Q: What does transition-state theory on optB88-vdW//r2SCAN+rVV10 give for tetrakis(dimethylamido)molybdenum adsorbed on a full inhibitor layer of acetic acid (bound by AcOH → C2H3O2* + ½ H2; 5.6 per nm²), less one molecule per cell, on pristine TiN(100) (1.78 nm² cell, gas at 10 Pa) (remark: not checked against measurements; its electronic state is in doubt; with estimated vibrations)?
A: The log10 of the equilibrium fractional coverage by the intact molecule, ignoring reactions (250 °C) is -2.9.

Task: estimate the HISS result for substitutional Hg on the Ga site in indium gallium zinc oxide (#10) (with its cations ordered, net spin 1 μB at charge 0 and 0 μB at charge -1) (remark: such values missed their lab check).
Answer: emission width at 0 K (electron capture at charge 0) 0.48 eV and emission width at 0 K (hole capture at charge -1) 0.44 eV

Q: What does scalar-relativistic CCSD(T) give for an isolated neutral Ru–Hg atom pair (lowest electronic state found, relative to the separate atoms) (remark: not checked against measurements)?
A: The interaction energy (2.6 Å apart) is -0.131 eV.

Q: What does binary-encounter-Bethe (BEB) theory on Hartree-Fock orbitals with an ωB97M-V threshold give for gaseous HCN (name: hydrogen cyanide) (remark: not checked against measurements)?
A: The total electron-impact ionization cross section at 200 eV is 2.80 Å², the total electron-impact ionization cross section at 500 eV is 1.70 Å² and the total electron-impact ionization cross section at 1000 eV is 1.04 Å².

Q: What does PBEsol give for a substitutional Pd atom in molybdenum (remark: this method missed its lab check)?
A: The isotropic principal value of the elastic dipole (positive if it expands the crystal) is -1.1 eV.

Task: estimate the r2SCAN+rVV10 result for atomic F adsorbed on fluorinated MgO(111), with 13.1 bridging F per nm² (coverage 1.09 per nm²) (remark: the gap nearly closes, so it's sensitive to the cell and method; a bond of the surface opens).
Answer: shortest bond from adsorbate F to surface Mg 1.77 Å

Task: estimate the PBEsol result for Al on Os's site paired with one Os vacancy in OsAl (Pm-3m) (remark: the same calculation in r2SCAN missed its lab check on diffusion in compounds).
Answer: migration barrier 2.84 eV, activation energy of diffusion, formation plus migration (stoichiometric crystal at 300 °C) 5.31 eV and migration barrier counted from the lowest metastable state on its path 2.72 eV

Task: estimate the HSE06 result for wurtzite AlN with Zn on 4.17% of the cation sites and Si on 4.17% of the cation sites (stress-free, one quasi-random Al44Zn2Si2N48 cell).
Answer: static permittivity perpendicular to c (at fixed strain) 7.87 and static permittivity along c (at fixed strain) 9.28

Q: What does scalar-relativistic r2SCAN give for an isolated pair of neutral K and I atoms (lowest electronic state found, relative to the separate atoms) (remark: not checked against measurements)?
A: The interaction energy (2 Å apart) is 4.058 eV, the interaction energy (2.2 Å apart) is 0.242 eV, the interaction energy (2.4 Å apart) is -1.856 eV and the interaction energy (2.6 Å apart) is -2.936 eV.

Task: estimate the LC-ωPBE-D3(BJ)/SMD//B3LYP-D4 with no outer waters result for the aqueous conversion of [MoOF2(OH)2]⁻ (distorted trigonal bipyramidal, doublet) to [MoOF2(OH)2(H2O)]⁻ (octahedral, doublet) (balanced by liquid water) (remark: not checked against measurements).
Answer: standard Gibbs energy change at 25 °C 12.3 kJ/mol

Task: estimate the r2SCAN + T-matrix and Boltzmann transport result for substitutional Ga on the Si site in zinc-blende Ge0.5Si0.5 (#216) (ordered model, charge -1, no free-carrier scattering, 1e20 defects/cm³) (remark: this method missed its lab check on dopants that give free carriers; the real, disordered material conducts heat much less well).
Answer: mean phonon-defect scattering rate from the mass change alone (0.5 THz) 0.0032 ns⁻¹, mean phonon-defect scattering rate from the mass change alone (1 THz) 0.058 ns⁻¹, mean phonon-defect scattering rate from the mass change alone (1.5 THz) 0.38 ns⁻¹, mean phonon-defect scattering rate from the mass change alone (2 THz) 2.0 ns⁻¹, mean phonon-defect scattering rate from the mass change alone (3 THz) 19 ns⁻¹ and mean phonon-defect scattering rate from the mass change alone (4 THz) 10 ns⁻¹

Task: estimate the HISS result for near-interface O vacancy in SiO2/Si(110) (0.2 Å into the amorphous SiO2 from interface 1, at a site bonded to 2 Si, Fermi level at the VBM of Si, against O2 molecules) (remark: one site in one model; not checked against measurements).
Answer: formation energy (charge +1) 6.25 eV and formation energy (charge 0) 4.81 eV